Calculated properties

AlSb (aluminum antimonide) (#156), neutral Sb vacancy defect (Vac_{Sb}), +1% biaxial (0001) strain, 36-atom supercell, Al-rich conditions
functional: PET-OMat-S (machine-learned potential)
E_f: 3.10 eV

sudovikovite (platinum diselenide), neutral antisite Pt on the Se sublattice (Pt_{Se}), +2.4% biaxial (0001) strain, 27-atom supercell, Se-rich conditions
functional: optB88-vdW
remark: doubtful: it includes the strain energy of another functional's geometry
E_f: 1.99 eV

Al2Ga2O8Si (#12), neutral O vacancy defect (Vac_{O}) (next to 2 Al and 1 Si), pure-element reservoirs, 26-atom supercell
functional: PBE+D3
remark: doubtful: it includes the strain energy of another functional's geometry
E_f: 6.36 eV

LaB6 (Pm-3m), neutral B interstitial, 28-atom cell, B-rich
functional: DFT-LDA
remark: doubtful: it includes the strain energy of another functional's geometry
E_f: 3.86 eV

t-tellurium, neutral lattice vacancy (Vac_{Te}), pure-element reservoirs, 27-atom supercell
functional: SevenNet-l3i5+D3(BJ) (machine-learned potential)
remark: doubtful: it relaxed to a cell whose proportions differ from the given one's by over 8%
E_f: 0.37 eV
experiment: Te (P3121): vacancy formation energy 0.8 eV (single crystal, approximate, from quenched-in acceptor concentration attributed to vacancies, quenching)

B82-AlZr2, neutral Al vacancy defect (Vac_{Al}), 36-atom simulation cell, Zr-rich chemical potentials
functional: GGA-PBEsol
E_f: 1.97 eV

In2GaAlO6 (P-6m2), neutral O vacancy (next to 1 Ga and 3 In), 30-atom cell, from the pure elements
functional: r²SCAN
E_f: 4.92 eV

AlRh3 (#194), neutral Rh vacancy defect (Vac_{Rh}), 24-atom simulation cell, Rh-rich chemical potentials
functional: SCAN
remark: doubtful: it includes the strain energy of another functional's geometry
E_f: 1.82 eV

rutile ruthenium dioxide, neutral H interstitial (H_{i}), 24-atom simulation cell, O-rich chemical potentials
functional: GGA-PBEsol
E_f: -0.22 eV

ordered WS1.5Se0.5 (#156), neutral H interstitial (H_{i}), pure-element reservoirs, 24-atom supercell
functional: PET-OMat-S+D3(BJ) (machine-learned potential)
E_f: 0.55 eV

vanadium aluminum carbide MAX phase, neutral C vacancy defect (Va_{C}), pure-element reservoirs, 32-atom supercell
functional: PET-OMAD-S (machine-learned potential)
E_f: 2.87 eV

ordered Sn1.5Si1.5N4 (#174), neutral N vacancy defect (Vac_{N}) (next to 3 Sn), pure-element reservoirs, 28-atom supercell
functional: DFT-LDA
remark: doubtful: it includes the strain energy of another functional's geometry
E_f: 2.18 eV